At the RPBE level, an isolated Si adatom on Co(0001) shows a nearest-neighbor Co distance at the lowest-energy site of 2.27 Å, a Δz from the clean surface's topmost atom, at the most stable binding site of 1.71 Å, a net Bader charge at the lowest-energy adsorption site of 0.26 e, a magnitude of the adatom's Hirshfeld magnetic moment (spin only) at the lowest-energy site of 0.16 μB and a ΔE(hcp − fcc) of -0.043 eV.